Calculated properties

| compound | system | theory | summed spin population Σρ(Be) [electrons] | summed spin population Σρ(C) [electrons] | summed spin population Σρ(P) [electrons] | summed spin population Σρ(Si) [electrons] |
|---|---|---|---|---|---|---|
| 4H-SiC | P-Be pair (P(Si)–Be(Si)), 4H polytype, charge 0, spin 1/2, on the hexagonal site of Si and the quasi-cubic site of Si, about C1 symmetry | HSE | 0.06 | 0.90 | 0.00 | 0.04 |